First-principles data

Calculations on an O atom (bonded to 3 In; 3.95 Å from the defect) at interstitial H (charge -1; as a hydroxyl; nearest metals Zn at 2.4 Å, Zn at 2.4 Å, Ga at 2.6 Å, In at 2.9 Å and In at 3.5 Å) in a-InGaZnO4 at a low density of 5.24 g/cm³ with DFT (r2SCAN) (remark: not checked against measurements; a learned potential made the glass; it may ionize in a larger cell; metals trap two of the electrons, and in HSE06 such forms are almost never as stable as charge +1; without the cell's charged background, about 0.2 eV higher per unit of positive charge; with the core hole its sign may differ) yield an initial-state O 1s core-level binding energy shift relative to the O average in the defect-free film of -0.80 eV and an initial-state O 1s core-level shift (CLS) from the same atom's binding energy in the pristine structure of -0.31 eV.